DFT results

Calculations on the (0001) rhombohedral Rb₄MgW₂O₆F₆ surface (space group R-3m) with DFT-r2SCAN yield a surface energy of 0.16 J/m².
With DFT-r2SCAN, we obtain for CaB3N (space group P21/c) a formation energy of -0.71 eV per atom.
Calculations on tetragonal MoSiO₅ (space group P4/n) with r2SCAN+U yield a theoretical band gap of 2.80 eV.
With r2SCAN+U, we obtain for trigonal SrNiTeO₆ (space group P312) a volume of 13.2 Å³ per atom.
Calculations on triclinic KTl₇U₂O₁₀ (space group P1) with DFT-r2SCAN yield a bulk modulus of 37 GPa.
With DFT-r2SCAN, we obtain for the (111) orthorhombic Tb₂CdS₄ surface (space group Pnma) a surface energy of 0.74 J/m².
With DFT-r2SCAN, we obtain for monoclinic LiYC₃Te₂ (space group P2₁/m) a theoretical band gap of 0.00 eV.
With DFT-PBEsol, we obtain for tetragonal Ti₃S (space group P4/nmm) a formation energy of -0.71 eV per atom.
With DFT-r2SCAN, we obtain for tetragonal Er₂RuSn₂SiTe (space group P4/nmm) a volume of 23.6 Å³ per atom.
With r2SCAN+rVV10, we obtain for hexagonal ordered GaSe₀.₇₅S₀.₂₅ (space group P6₃mc) a formation energy of -0.69 eV per atom.
Calculations on the (111) tetragonal Mg₂Co₅SiB₂ surface (space group P4/mbm) (non-spin-polarized) with DFT-r2SCAN yield a surface energy of 2.70 J/m².
With DFT-r2SCAN, we obtain for ScPd5Au4 (space group Cmmm) a magnetic moment of 0.00 μB per atom.
With DFT-r2SCAN, we obtain for the (0001) rhombohedral Ba₃Sb₂Te₆ surface (space group R-3c) an ionization energy of 4.49 eV.
With the study of doping limits (r2SCAN, against HSE06's band edges), we obtain for orthorhombic ordered Sn₀.₅Ge₀.₅O₂ (space group Cmmm) a p-type doping limit above the valence-band top of 0.89 eV and a n-type doping limit below the conduction-band bottom of -1.82 eV.
Calculations on orthorhombic Ba₂(PO₄)I (space group Pbca) with r2SCAN+rVV10 yield a volume of 22.3 Å³ per atom.
With DFT-PBEsol, we obtain for the (01-18) rhombohedral Cu₄S₃ surface (space group R-3m) a work function of 5.39 eV.
Calculations on triclinic K₂FeGeSi₂O₉ (space group P-1) with r2SCAN+U yield a bulk modulus of 91 GPa.
With r2SCAN+rVV10, we obtain for monoclinic Bi₂Sb₂TeSe₅ (space group P2/m) a bulk modulus of 34 GPa.
Calculations on monoclinic HfSnS₃ (space group P2₁/m) with r2SCAN+rVV10 yield a theoretical least direct gap of 1.16 eV and a theoretical band gap with spin-orbit coupling of 1.13 eV.
With r2SCAN+rVV10, we obtain for orthorhombic Sc₅ZrN₄ (space group F222) a theoretical band gap of 0.00 eV.
With DFT-r2SCAN, we obtain for a neutral Nd vacancy (V_Nd) in orthorhombic SrNd₃Os₄Si₁₂ (space group Imm2) (Nd-rich conditions) a formation energy of 5.16 eV.
With RPBE, we obtain for the (010) orthorhombic Ba₆ZnSnO₂ surface (space group Imm2) an adsorption energy of N by RPBE of -0.75 eV.
Calculations on Zn3BeAl8O16 (space group P-4m2) with DFT-HSE06 yield a complexity factor of the electrons in HSE06 of 1, an electron mass in HSE06, in the lightest direction of 0.40 mₑ, an electron mass in HSE06, in the heaviest direction of 0.42 mₑ, a least vertical distance from the electrons' band to the next, near its edge, in HSE06 of 2.5 eV, an assured complexity factor of the electrons in HSE06 of 1 and an assured density-of-states mass of the electrons in HSE06 of 0.40 mₑ.
Calculations on the (110) orthorhombic K₂PdSb₂ surface (space group Cmcm) with r2SCAN+rVV10 yield a surface energy of 0.35 J/m².